r²SCAN+rVV10 predicts that the reaction Al(NMe2)2* + F* → Al vacancy + AlF(NMe2)2(g) at a top Al atom (originally bonded to 5 F) on α-AlF3 (11-20) surface (A = 1.39 nm² per surface cell) (remark: not checked against measurements; a state may be metastable) has an energy cost of releasing the etch product from the surface into the gas phase of 4.63 eV.
rev-vdW-DF2//r²SCAN+rVV10 predicts that the reaction In(OiPr)* + 2 F* → In vacancy + InF2(OiPr)(g) at a top In atom (originally bonded to 6 F) on InF3 (01-12) surface (A = 1.17 nm² per surface cell) (remark: not checked against measurements) has an energy cost of releasing the etch product from the surface into the gas phase of 4.52 eV.